amorphous multicomponent oxide with In, Ga and Zn cations in a mole ratio of 1:1:2, Zn atom (bonded to 4 O; 2.68 Å from the defect) at an O vacancy holding two H (charge +2; as one H on metal and a hydroxyl; the missing O was bonded to 2 In and 2 Zn; nearest metals Zn at 1.8 Å, In at 2.1 Å, In at 2.4 Å, Zn at 3.0 Å and Ga at 3.4 Å) by LAK on r2SCAN geometries (remark: such values missed their lab check; a learned potential made the glass) → ⁶⁷Zn quadrupolar coupling constant C_Q 21.0 MHz
bare TiN(100), (benzene)(1,3-cyclohexadiene)ruthenium adsorbed, 1.16 nm² cell by rev-vdW-DF2//r2SCAN+rVV10 (remark: not checked against measurements; the adsorbed molecule has a nearly broken bond) → energy of molecular adsorption, with negative values meaning bound -0.90 eV